First-principles data

* EuGd2BeO5 [P2_1/c]: r2SCAN energy above hull 0.0 meV/atom, cohesive energy 6.56 eV/atom, density 8.51 g/cm³